Simulation summary

HSE run on GaN, F on the N site, charge +1, spin 1/2, about Cs symmetry, nucleus: Ga with 4 N at 1.94 to 1.95 Å, 3.13 Å from the atom with the most spin, mean of 2 alike (remark: this charge is never the stable one; the isotropic part lacks core polarization) finished: gallium-69 contact hyperfine constant = 66.0 MHz, ⁶⁹Ga anisotropic hyperfine parameter b (A∥ = a + 2b) = 2.98 MHz